Computed values

Crystal & Symmetry & Case & Method & Remark & Surface energy [J/m²] & measured \\
\hline
rock-salt NbC & Fm-3m & (110) surface, 11.0 Å film & MEAM (force field) & - & 2.7 & NbC (Fm-3m): mean surface energy = 2.35 J/m² \\
xenotime yttrium phosphate(110) surface & - & 7.3 Å thick & DFT (LDA) & - & 1.2 & - \\
orthorhombic BaSrCuO$_{3}$(010) surface & Imm2, no. 44 & 4.0 Å thick & SevenNet-l3i5 (machine-learned potential) & - & 0.6 & - \\
MgHg2S2Se & P3m1 & (11-20) surface, 8.4 Å film & r²SCAN+D4 & doubtful: it includes the strain energy of another functional's geometry & 0.4 & - \\
trigonal HfWN$_{2}$(10$\bar{1}$0) surface & P$\bar{3}$m1, no. 164 & 10.1 Å thick & DFT-PBEsol & - & 0.5 & - \\
trigonal Zn$_{3}$S$_{2}$Se(11$\bar{2}$0) surface & P3m1, no. 156 & 3.9 Å thick & DFT-PBEsol & - & 0.4 & - \\
trigonal In$_{3}$P$_{2}$As(11$\bar{2}$0) surface & P3m1, no. 156 & 8.5 Å thick & DFT-PBE & - & 0.5 & - \\
orthorhombic CoFe(100) surface & Cmmm, no. 65 & 6.9 Å thick & DFT-PBEsol & - & 2.9 & - \\
trigonal TiWN(11$\bar{2}$0) surface & P3m1, no. 156 & 4.5 Å thick & DFT-PBE & - & 2.6 & - \\
trigonal TiMoN$_{2}$(10$\bar{1}$0) surface & P$\bar{3}$m1, no. 164 & 9.7 Å thick & DFT-PBE & doubtful: it includes the strain energy of another functional's geometry & 1.9 & - \\
orthorhombic Nb$_{3}$N$_{5}$(001) surface & Cmcm, no. 63 & 15.5 Å thick & DFT-PBE & - & 1.4 & - \\
TiTaSi2 & Immm & (100) surface, 3.5 Å film & DFT-PBE & doubtful: it includes the strain energy of another functional's geometry & 2.0 & - \\